{"formula": "Mg at the Σ3 (111)[1-10] symmetric tilt grain boundary (coherent twin) in fcc Rh", "case": "substituting for Rh, 1.33 solute atoms per nm²", "xc": "r²SCAN", "nearest-neighbour Mg–Rh spacing (minimum) [Å]": 2.69, "Bader charge of the Mg solute [e]": 1.62, "solute-induced expansion normal to the boundary (relative to the clean boundary) [Å]": 0.01}